At the PBEsol level, polar orthorhombic (Pca21) ZrO2 with Ca on 3.12% of the cation sites and compensating vacancies on 1.56% of the O sites ((111) film at -2% biaxial strain, one quasi-random Zr31CaO63 cell, lowest unconstrained path found for polarization reversal in 32 formula units) (remark: not checked against measurements) shows a polarization switching barrier of 22.8 meV per formula unit. According to DD-RSH-CAM, Br on C's site in C in Fd-3m has an acceptor ionization energy (0/−1) of 4.33 eV and a (0/−1) level's depth below the conduction band minimum of 1.23 eV.